cubic strontium titanate [Pm-3m], Pd(Sr) center by DD-RSH-CAM => d_min(Pd–O), q = -1 2.34 Å, off-center distance of the Pd dopant, charge state -1 0.43 Å, d_min(Pd–O), q = -2 2.75 Å, off-center distance of the Pd dopant, charge state -2 0.13 Å
alpha-TeO2 [P41212], interstitial Pd by HSE06 => d_min(Pd–O), q = +4 1.92 Å, d_min(Pd–O), q = +2 1.96 Å, d_min(Pd–O), q = +1 2.07 Å, d_min(Pd–O), q = 0 2.00 Å